First-principles data

| crystal | symmetry | system | theory | result |
|---|---|---|---|---|
| BrFSn | P2_1/m | Cl_F, sublattice concentration 1/12 | r²SCAN+rVV10 | substitution energy E_sub 2.27 eV |
| Co2In4Sc5 (100) | Pbam | 7.5 Å slab | SevenNet-l3i5 (machine-learned potential) | γ_surf 0.90 J/m^2 |
| Cu2IrMg3 (10-10) | P-3m1 | 3.8 Å slab | r²SCAN | mean nearest-neighbour distance 2.514 angstrom; film thickness (nucleus to nucleus) 3.657 angstrom; separation of the closest pair of atoms 2.417 angstrom |
| Mo5W2 (001) | I4/mmm | 11.0 Å slab | PBEsol | γ_surf 3.58 J/m^2 |